First-principles data

Calculations on Hf₃RuGa₃ (space group Cmcm) with r²SCAN yield a D(EF) of 0.48 per eV per atom. With r²SCAN, we obtain for La₂Ir₃In₅ (space group Cmc2₁) an In 5s PDOS per atom integrated over occupied states of 1.1, a band center ε_5s − EF of occupied In states of -5.79 eV, an In 5p PDOS per atom integrated over occupied states of 1.9 and a band center ε_5p − EF of occupied In states of -3.06 eV.